First-principles data

r²SCAN-D4//ωB97X-D3(BJ) run on the gas-phase dissociative electron attachment e⁻ + AlCl2(NEt2) → AlCl2 + NEt2⁻ (remark: not checked against measurements) finished: 0 K thermochemical limit for the reaction = 3.04 eV
PBE0-D3(BJ)//ωB97X-D3(BJ) run on the gas-phase dissociative electron attachment e⁻ + SeCl(OiPr) → Se(OiPr) + Cl⁻ (remark: not checked against measurements) finished: 0 K thermochemical limit for the reaction = -0.85 eV
ωB97M-V//ωB97X-D3(BJ) run on gas-phase dissociative ionization e⁻ + Al(tBu) → Al + tBu⁺ + 2 e⁻ (remark: not checked against measurements) finished: 0 K thermochemical limit for the reaction = 9.12 eV
r²SCAN-D4//ωB97X-D3(BJ) run on gas-phase dissociative ionization e⁻ + SnHMe3 → SnMe3⁺ + H + 2 e⁻ (remark: not checked against measurements) finished: 0 K thermochemical limit for the reaction = 9.52 eV
r²SCAN-D4//ωB97X-D3(BJ) run on gas-phase EI fragmentation SnCl3(NSi2H6) + e⁻ → [NSi2H6]⁺ (rearrangement ion) + SnCl3 + 2e⁻ (remark: not checked against measurements) finished: 0 K thermochemical limit for the reaction = 9.01 eV
r²SCAN-D4//ωB97X-D3(BJ) run on gas-phase dissociative electron attachment e⁻ + Si(OMe)3(OiPr) → Si(OMe)2(OiPr)⁻ + OCH3 (remark: not checked against measurements) finished: 0 K thermochemical limit for the reaction = 3.70 eV
CCSD(T)//ωB97X-D3(BJ) run on dissociative (e,2e) ionization of gas-phase Ir(SiH3)(CO) to CO⁺ and neutral Ir(SiH3) (remark: not checked against measurements; includes a large, rough spin-orbit shift) finished: 0 K thermochemical limit for the reaction = 16.53 eV
r²SCAN-D4//ωB97X-D3(BJ) run on gas-phase dissociative electron attachment e⁻ + BH3(NMe3) → BH2(NMe3) + H⁻ (remark: not checked against measurements) finished: 0 K thermochemical limit for the reaction = 3.43 eV
r²SCAN-D4//ωB97X-D3(BJ) run on gas-phase dissociative ionization e⁻ + ZnMeCl → ZnMe + Cl⁺ + 2 e⁻ (remark: not checked against measurements) finished: 0 K thermochemical limit for the reaction = 17.69 eV
PBE0-D3(BJ)//ωB97X-D3(BJ) run on dissociative (e,2e) ionization of gas-phase Pt(CO)2(PH3) to CO⁺ and neutral Pt(CO)(PH3) (remark: not checked against measurements) finished: 0 K thermochemical limit for the reaction = 15.17 eV
r²SCAN-D4//ωB97X-D3(BJ) run on gas-phase dissociative electron attachment e⁻ + GeMe2I2 → GeMe2I + I⁻ (remark: not checked against measurements) finished: 0 K thermochemical limit for the reaction = -0.16 eV
B2GP-PLYP-D3(BJ)//ωB97X-D3(BJ) run on the gas-phase ion-pair formation e⁻ + GeCl4(NHMe2) → GeCl3(NHMe2)⁺ + Cl⁻ + e⁻ (remark: not checked against measurements) finished: 0 K thermochemical limit for the reaction = 5.78 eV
CCSD(T)//ωB97X-D3(BJ) run on gas-phase dissociative electron attachment e⁻ + SiF2(NMe2) → SiF2⁻ + NMe2 (remark: not checked against measurements) finished: 0 K thermochemical limit for the reaction = 1.81 eV
CCSD(T)//ωB97X-D3(BJ) run on gas-phase ion-pair formation e⁻ + HfMeF → HfF⁺ + CH3⁻ + e⁻ (remark: not checked against measurements; the spin-orbit correction may lower a closed shell slightly too much) finished: 0 K thermochemical limit for the reaction = 10.10 eV
CCSD(T)//ωB97X-D3(BJ) run on Cl⁻ + TiH2Cl⁺ (rearranged) ion-pair channel of gas-phase TiH2Cl2 under electron impact (remark: not checked against measurements; some of this molecule's thresholds have a large triples correction) finished: 0 K thermochemical limit for the reaction = 8.55 eV
CCSD(T)//ωB97X-D3(BJ) run on gas-phase dissociative ionization e⁻ + nHexNH2 → CH3CH2CH2CH2CH2CH2NH⁺ (rearranged) + H + 2 e⁻, parent molecule: hexylamine finished: 0 K thermochemical limit for the reaction = 9.38 eV
CCSD(T)//ωB97X-D3(BJ) run on dissociative electron attachment to gas-phase CoCl producing Co⁻ and Cl (remark: not checked against measurements; spin-contaminated) finished: 0 K thermochemical limit for the reaction = 2.88 eV
r²SCAN-D4//ωB97X-D3(BJ) run on electron-attachment-induced fragmentation of vapor-phase CH2ClI into CHClI⁻ and neutral H (remark: not checked against measurements) finished: 0 K thermochemical limit for the reaction = 2.31 eV
CCSD(T)//ωB97X-D3(BJ) run on gas-phase dissociative ionization e⁻ + InMe(OMe)2 → In(OMe)2⁺ + CH3 + 2 e⁻ (remark: not checked against measurements) finished: 0 K thermochemical limit for the reaction = 10.06 eV
PBE0-D3(BJ)//ωB97X-D3(BJ) run on gas-phase dissociative electron attachment e⁻ + GeMe3(OtBu) → GeMe3⁻ + OtBu (remark: not checked against measurements) finished: 0 K thermochemical limit for the reaction = 2.72 eV
r²SCAN-D4//ωB97X-D3(BJ) run on dissociative attachment of a free electron to an isolated TaCl molecule producing Ta and Cl⁻ (remark: not checked against measurements; a ground state's spin is unsure; an atom's spin-orbit lowering may be too small) finished: 0 K thermochemical limit for the reaction = 0.87 eV
CCSD(T)//ωB97X-D3(BJ) run on electron-induced dipolar dissociation of gaseous IrOBr4 into Br⁻ and IrOBr3⁺ (remark: not checked against measurements; some of this molecule's thresholds have a large triples correction) finished: 0 K thermochemical limit for the reaction = 7.10 eV
B2GP-PLYP-D3(BJ)//ωB97X-D3(BJ) run on gas-phase dissociative electron attachment e⁻ + TaCl3(OEt) → TaCl2(OEt) + Cl⁻ (remark: not checked against measurements) finished: 0 K thermochemical limit for the reaction = 0.82 eV
PBE0-D3(BJ)//ωB97X-D3(BJ) run on H⁺ fragment ion production via e⁻ + SiH(OH) → Si(OH) + H⁺ + 2e⁻ in the gas phase (remark: not checked against measurements) finished: 0 K thermochemical limit for the reaction = 16.61 eV
PBE0-D3(BJ)//ωB97X-D3(BJ) run on H⁺ fragment ion production via e⁻ + NH2OH → H2NO + H⁺ + 2e⁻ in the gas phase, parent molecule: hydroxylamine finished: 0 K thermochemical limit for the reaction = 16.59 eV
ωB97M-V//ωB97X-D3(BJ) run on the gas-phase dissociative electron attachment e⁻ + BiPh2 → BiPh⁻ + Ph (remark: not checked against measurements) finished: 0 K thermochemical limit for the reaction = 0.91 eV
r²SCAN-D4//ωB97X-D3(BJ) run on the gas-phase ion-pair formation e⁻ + SiMe(OMe)2 → Si(OMe)2⁺ + CH3⁻ + e⁻ (remark: not checked against measurements) finished: 0 K thermochemical limit for the reaction = 10.19 eV
ωB97M-V//ωB97X-D3(BJ) run on dissociative electron attachment to gas-phase NbF2Cl3 yielding Cl⁻ and NbF2Cl2 (remark: not checked against measurements) finished: 0 K thermochemical limit for the reaction = -0.48 eV
ωB97M-V//ωB97X-D3(BJ) run on electron-impact cracking of SiHBr3 gas to SiHBr2⁺ + Br + 2e⁻ (remark: not checked against measurements) finished: 0 K thermochemical limit for the reaction = 11.41 eV
PBE0-D3(BJ)//ωB97X-D3(BJ) run on electron-attachment-induced fragmentation of vapor-phase MoH(CO)2 into Mo(CO)2⁻ and neutral H (remark: not checked against measurements) finished: 0 K thermochemical limit for the reaction = 1.43 eV
r²SCAN-D4//ωB97X-D3(BJ) run on F⁺ fragment ion production via e⁻ + CF3Cl → CF2Cl + F⁺ + 2e⁻ in the gas phase finished: 0 K thermochemical limit for the reaction = 22.62 eV
ωB97M-V//ωB97X-D3(BJ) run on gas-phase dissociative ionization e⁻ + SiMe3(OEt) → SiMe2(OEt) + CH3⁺ + 2 e⁻ (remark: not checked against measurements) finished: 0 K thermochemical limit for the reaction = 13.80 eV